- ZnPd<sub>2</sub>LaMg(100) slab (I-4m2, No. 119), 6.0 Å thick: r2SCAN+SOC average DOS within approximately ±0.2 eV of the Fermi level 0.368 states/eV per atom
- germanium disulfide (P4<sub>2</sub>/nmc, No. 137): evGW0@r2SCAN calculated largest energy gap near the Fermi level 2.843 eV, calculated energy separation between the highest filled and lowest empty states 2.843 eV [observed: GeS2 (amorphous): optical gap 3.15 eV]
- Ru2RhAl3 (P-3m1), (10-10) surface, 7.3 Å film: WC electron work function 4.35 eV
- Al<sub>3</sub>InB<sub>4</sub>As<sub>8</sub> (Cm, No. 8), substitutional S on the As site (site 6 of 8), substituted fraction x = 1/24: r2SCAN substitutional energy 0.81 eV
- Co<sub>2</sub>FeGe<sub>2</sub> (Pmma, No. 51), substitutional Sb on the Ge site (9-fold site), 25% Sb doping: r2SCAN unit-cell edge length a 5.061 angstrom, lattice constant b 3.784 angstrom, c lattice constant 6.942 angstrom, average nearest-neighbor distance at the 9-coordinate dopant site 2.613 angstrom, lattice volume change on a per-atom basis 5.020 %
- Mo2SSe3 (P3m1): rev-vdW-DF2 calculated largest energy gap near the Fermi level 0.743 eV, calculated energy separation between the highest filled and lowest empty states 0.743 eV
- silver metavanadate (P1, No. 1), substitutional Hg on the Ag site (site 2 of 4), substituted fraction x = 1/8: GAM total spin moment m<sub>s</sub> of the cell 0.999 Bohr magnetons, max. atomic spin moment m<sub>s</sub> 0.270 Bohr magnetons
- MoTa (C2/m, No. 12): r2SCAN mean atomic volume 16.7 A^3/atom
- potassium hydrogen sulfide (Cmcm, No. 63), substitutional Sb on the S site, substituted fraction x = 1/8: SCAN total spin moment m<sub>s</sub> of the cell 1 Bohr magnetons, max. atomic spin moment m<sub>s</sub> 0.316 Bohr magnetons
- NbWMo14 (P4/mmm): r2SCAN unit-cell edge length a 6.318 angstrom, c lattice constant 6.318 angstrom
- Mo<sub>2</sub>Nb<sub>2</sub>CN<sub>3</sub>(110) slab (P2/m, No. 10), 12.7 Å thick: HSE06 average DOS within approximately ±0.2 eV of the Fermi level 0.285 states/eV per atom
- Mo<sub>2</sub>TaSi<sub>4</sub> (Amm2, No. 38): r2SCAN formation energy per atom -0.38 eV atom⁻¹
- Al<sub>4</sub>CoTi (Amm2, No. 38), neutral Al-on-Co antisite defect, 36-atom cell, chemical potentials of the pure elements: HSE06 (remark: doubtful: it includes the strain energy of another functional's geometry) formation energy 0.18 eV
- ZrHfN (P2/m, No. 10): r2SCAN average DOS within approximately ±0.4 eV of the Fermi level 0.632 states/eV per atom, Hill shear modulus 87.22 GPa, VRH-averaged elastic modulus E 223.7 GPa, mixing enthalpy with respect to P-3m1 Hf<sub>2</sub>N and P-3m1 Zr<sub>2</sub>N -0.245 meV/atom, ν (Hill average) 0.282, isotropic aggregate V<sub>P</sub> 5.401 km s⁻¹
- Zn<sub>6</sub>TeS<sub>5</sub> (P31m, No. 157): HSE06 mean atomic volume 21.3 A^3/atom
- In<sub>2</sub>CoSc<sub>3</sub>(110) slab (P4/mmm, No. 123), 6.7 Å thick: HSE06 net magnetization 0.18 μB per atom
- Ir<sub>3</sub>Nb(10-10) slab (P6<sub>3</sub>/mmc, No. 194), 9.6 Å thick: HSE06 electron work function 4.53 eV
- Cu<sub>4</sub>Pt<sub>5</sub>Mo (P4/mmm, No. 123): vdW-DF-cx (remark: doubtful: it includes the strain energy of another functional's geometry) formation energy per atom -0.17 eV atom⁻¹
- AuYSi(10-10) slab (P-62m, No. 189), 12.0 Å thick: LDA electron work function 2.77 eV
- LaHS2 (P21/m), (100) surface, 15.6 Å film: HSEsol (remark: doubtful: it includes the strain energy of another functional's geometry) surface energy per unit area 0.58 J m⁻²
- (10-10)-oriented Y3MnAl3Si2 surface (P-62m), film thickness 5.9 Å: PBEsol (remark: not the ground state) avg. NN distance r<sub>NN</sub> 2.688 angstrom, geometric slab thickness excluding atomic radii 4.809 angstrom, separation of the closest pair of atoms 2.600 angstrom
- 2H-cuprous aluminate, substitutional Sc on the Cu site, substituted fraction x = 1/8: r2SCAN unit-cell edge length a 2.851 angstrom, c lattice constant 11.48 angstrom, average nearest-neighbor distance at the 2-coordinate dopant site 2.001 angstrom, lattice volume change on a per-atom basis 2.072 %
- KRbU2O6 (Fm-3m), neutral Rb vacancy, 40-atom cell: r2SCAN calculated largest energy gap near the Fermi level 1.481 eV, calculated energy separation between the highest filled and lowest empty states 0.000 eV
- Al<sub>2</sub>BaB<sub>2</sub>O<sub>7</sub> (R32, No. 155): PBEsol mean atomic volume 14.8 A^3/atom
- Ta<sub>5</sub>HfC<sub>6</sub> (C2/m, No. 12), substitutional Sn on the Ta site (site 3 of 3), substituted fraction x = 1/15: OFR2 (remark: doubtful: it includes the strain energy of another functional's geometry) substitutional energy 5.35 eV
- MnFe2Si (Fm-3m), Ca substituting for Mn, 1 in 8: r2SCAN (remark: doubtful) unit-cell edge length a 5.617 angstrom, average nearest-neighbor distance at the 8-coordinate dopant site 2.545 angstrom, lattice volume change on a per-atom basis 3.807 %
- In<sub>2</sub>Pd<sub>4</sub>LaSr<sub>9</sub> (P1, No. 1), middle one of the dopant pairs: PET-MAD-S 1.6 (machine-learned potential) pairwise interaction energy ΔE<sub>int</sub> (positive = repulsive) 0.010 eV
- Ti2Si (P31m), neutral Ti vacancy (11-fold site), 27-atom cell: r2SCAN average DOS within approximately ±0.4 eV of the Fermi level 0.799 states/eV per atom
- V2AlC, (11-20) film, about 7 Å thick (on the ordered crystal's own axes): optPBE-vdW average DOS within approximately ±0.2 eV of the Fermi level 0.749 states/eV per atom
- Ni<sub>4</sub>Pd, (110) film, film thickness ~9 Å, {100}-oriented with respect to the parent cubic axes, Pt in place of the outermost Pd: LDA net magnetization 0.62 μB per atom
- Hf<sub>2</sub>N<sub>2</sub>O (C2/m, No. 12), substitutional C on the N site (next to 4 Hf and 1 N), 8.33% C doping: PBEsol total spin moment m<sub>s</sub> of the cell 0.999 Bohr magnetons, max. atomic spin moment m<sub>s</sub> 0.211 Bohr magnetons
- B2 ScZn (Pm-3m), (110) surface, 7.0 Å film: r2SCAN+D3(BJ)-ATM electron work function 4.01 eV